SrH(OH) [P21/m] by HSE06 → computed band gap 4.55 eV